Within r2SCAN shifted to the HSE06 gap, monoclinic F6Li2Zr [P21/c] is found to have a refractive index along the a axis at 589 nm of 1.51, an index of refraction for b-polarized light (589 nm) of 1.52 and a RI (λ = 589 nm, ⊥ ab plane) of 1.54. Sr4ZnRe2O12 [R-3m] was studied in r2SCAN shifted to the HSE06 gap, where its threshold energy for direct absorption of 1 per micrometer equals 3.34 eV, its theoretical absorption onset relative to the band gap equals 0.06 eV, its threshold energy for direct absorption of 10 per micrometer equals 3.52 eV, its 589 nm absorption coefficient due to k-conserving transitions equals 0.00 per μm and its ideal solar cell efficiency for a 0.5 μm thick absorber with direct absorption only equals 2.1 %. Sc6SbAs2Te3 [C2/m] was studied in r2SCAN meta-GGA, where its average Sc Bader charge equals 1.59 e, its average Sb Bader charge equals -1.66 e, its average As Bader charge equals -1.93 e and its average Te Bader charge equals -1.35 e. Within r2SCAN meta-GGA, tetragonal Cu4Ga3GeSr2 [P-4m2] is found to have a Fermi-level density of states of 0.41 per eV per atom. triclinic C10H10Cl2HgN6O2 [P-1] was studied in r2SCAN+rVV10, where its Pugh's ratio B/G equals 2.29, its speed of longitudinal sound waves equals 3.12 km/s, its S-wave velocity V_S equals 1.64 km/s, its v_m equals 1.83 km/s, its Debye temperature equals 248 K and its minimum lattice thermal conductivity equals 0.73 W m⁻¹ K⁻¹. Within r2SCAN+U+rVV10, triclinic MoO5V [P1] is found to have an enthalpy of formation of -2.12 eV/atom. Within r2SCAN+rVV10, monoclinic CaCs2Te4Th [P2/m] is found to have an electron DOS mass m_de of 0.87 m0, an effective conduction band density of states (300 K) of 2e+19 cm^-3, an energy difference between the first and second conduction bands of 0.88 eV, a hole effective mass m_p* of 1.0 m0, a DOS effective mass m*_DOS (holes) of 1.3 m0 and an effective density of states at the valence band edge at 300 K of 3.9e+19 cm^-3. monoclinic B2EuF8 [C2/m] was studied in r2SCAN meta-GGA, where its electric field gradient V_zz at Eu equals -13.7 ×10²¹ V/m², its η_Q(Eu) equals 0.71, its Eu NQCC (absolute value) equals 299 MHz, its highest ν_NQR(Eu) equals 83.0 MHz, its electric field gradient V_zz at B equals 0.097 ×10²¹ V/m² and its η_Q(B) equals 0.88.